DFT results

amorphous phase of In-Ga-Zn-O with 2:3:1 cation stoichiometry, O atom (neighbours Ga at 1.99 Å (which has 5 O), Ga at 2.04 Å (5 O), In at 2.13 Å (4 O), In at 2.20 Å (6 O); 2.48 Å from the defect) at interstitial H (charge -1; as H on metal; nearest metals Ga at 1.7 Å, In at 1.9 Å, Ga at 2.8 Å, Ga at 3.0 Å and Ga at 3.0 Å)
functional: LAK on r²SCAN geometries
remark: such values missed their lab check; a learned potential made the glass; usually not the lowest form at this charge
NQCC C_Q for ¹⁷O: 2.11 MHz
asymmetry parameter of the nuclear quadrupole interaction: 0.81

zircon-type ZrSiO4, vacant Zr site (Va(Zr)), total spin moment of 2 μB in the +2 charge state and 1 μB in the +1 charge state
functional: r2SCAN meta-GGA
remark: the spin is unsure; such values missed their lab check
effective phonon energy ħΩ in charge state +2, along the +2/+1 configuration coordinate: 32 meV
relaxation energy in charge state +1, from the equilibrium geometry of charge state +2: 0.75 eV
SHR in charge state +1, from the geometry of charge state +2: 15
effective phonon energy ħΩ in charge state +1, along the +2/+1 configuration coordinate: 37 meV
free-to-bound emission linewidth at 0 K (electron capture in charge state +2): 0.49 eV

Al–N oxidation by H2O2(aq) in AlN modeled as the AlCl2(H2O)-NH2 cluster, multistep oxidation in 1 M etchant with 3 extra explicit solvent waters
functional: r²SCAN-D4/SMD//B3LYP-D4
remark: this method missed its lab check; B3LYP-D4 and ωB97M-V disagree, so the saddle may be misplaced; the metal has fewer neighbors than in many solids, so may react far more easily than its film; the metal may hold too few waters; ωB97M-V's barriers on metals are below measured ones
Gibbs free energy of activation ΔG‡ at 25 °C for the greatest climb from the reactants or any previously reached minimum: 116.7 kJ mol⁻¹
log10 k (Eyring, per bond, k in s⁻¹, 25 °C, 1 M etchant): -7.7

SiGe (F-43m) with N on 0.926% of the Ge sites (2.2×10²⁰ cm⁻³), ordered alloy, periodic array of neutral dopants, at the undoped r2SCAN lattice, site symmetry 3m, no spin-orbit coupling
functional: TASK on r²SCAN geometries
remark: not checked against measurements
total spin moment per impurity: 1 Bohr magnetons
magnetisation projected onto the N atom: 0.05 Bohr magnetons
magnetic moment on the ligands of N: 0.29 Bohr magnetons